First-principles data

At the r²SCAN + Landauer transport level, the H-decorated asymmetric Σ75 (3 $\bar{4}$ 0)/(2 $\bar{1}$1 10) grain boundary (52.2°) in bcc Mo (lowest arrangement found, 2.69 solute atoms per nm²) (remark: this method missed its lab check on pure metals' clean boundaries) shows a Δγ$_{GB}$ (specific resistance change from the clean GB) of 0.025 fΩ m², a specific resistance of 0.969 fΩ m², a mean reflection coefficient for electrons arriving from the (3 $\bar{4}$ 0) grain of 53.7 %, a mean reflection coefficient for electrons arriving from the (2 $\bar{1}$1 10) grain of 52.9 % and an area-normalized Landauer conductance of 0.5500 ×10¹⁵ S/m².
At the r²SCAN + Landauer transport level, the Ti-doped (11$\bar{2}$1)[1$\bar{1}$00] symmetric tilt grain boundary in hcp Ru (substituting for Ru, 4.77 solute atoms per nm²) (remark: this method missed its lab check on pure metals' clean boundaries; may not be converged) shows a Δγ$_{GB}$ (specific resistance change from the clean GB) of 0.245 fΩ m², a specific resistance of 0.641 fΩ m², a mean electron reflectivity of 50.2 % and an area-normalized Landauer conductance of 0.7830 ×10¹⁵ S/m².
At the r²SCAN + Landauer transport level, O at the Σ11 (332)[1$\bar{1}$0] STGB in fcc Cu (interstitial, 0.83 solute atoms per nm²) (remark: this method missed its lab check on pure metals' clean boundaries; may not be converged) shows a Δγ$_{GB}$ (specific resistance change from the clean GB) of 0.084 fΩ m², a specific resistance of 0.267 fΩ m², a mean electron reflectivity of 23.0 % and an area-normalized Landauer conductance of 0.8630 ×10¹⁵ S/m².